DFT results

the reaction Hf(NH)Cl2* → Hf(NH)Cl* + Cl* on Hf/N-terminated HfN(100)
functional: rev-vdW-DF2
Hf-Cl separation at the saddle point for the dissociating bond: 3.47 Å
ν_imag of the transition state (magnitude, slab frozen): 71 cm^-1
net atomic Bader charges summed over the adsorbate in the transition state: -1.16 e
ΔZPE‡ (forward): -0.01 eV